Calculated properties

Y2SiTe (P4/mmm) | PBEsol+SOC | electronic density of states near the Fermi level (within about 0.2 eV) 0.270 states/eV per atom | Fermi velocity averaged over the Fermi surface 4.841 10⁵ m/s
Ga3Y4Al (P4/mmm) | r²SCAN | heat of formation -0.61 eV atom⁻¹
Fe5NiGa2 (I4/mmm) | HSE06 | electronic density of states near the Fermi level (within about 0.2 eV) 0.337 states/eV per atom | spin polarization near the Fermi level -28.69 % | largest atomic spin magnetic moment 3.098 μB
Bi2Ba2O2S3 (C2/m) | HSE06 | calculated bandgap 2.26 eV
MgCdGe2Bi4 (I-4) | TM (remark: doubtful: it includes the strain energy of another functional's geometry) | heat of formation 0.21 eV atom⁻¹
IrSr2H5 (I4mm), uniaxially strained by +2.4% along [001] | HSE06 | frequency of the lowest Γ-point optical mode (negative values denote imaginary frequencies) 110.1 cm^-1
Zn3Cd3S5Se (P3m1) | GGA-PBEsol | reciprocal of the direction-averaged inverse hole effective mass 0.340 m₀ | G_VRH 22.96 GPa | polycrystalline Young's modulus (Hill) 61.70 GPa | elastic stiffness c11 95.31 GPa | elastic stiffness c12 51.57 GPa
Ir5Re (Cmmm), -1.5% biaxial strain parallel to (001) | GGA-PBEsol | electronic density of states near the Fermi level (within about 0.2 eV) 0.756 states/eV per atom | total energy per atom referenced to zero strain 14.55 meV per atom | average in-plane stress (σ_xx + σ_yy)/2 (tensile > 0) -11.28 GPa